Simulation summary

rh-In₂O₃ (10-11), 9.2 Å slab by optB88-vdW => calculated smallest direct gap 0.917 eV; vs experiment: bulk In2O3 (cubic, Ia-3): band gap = 2.8 eV
LiH (001) [Fm-3m], 16.1 Å slab by PBE0@PBE => calculated smallest direct gap 4.294 eV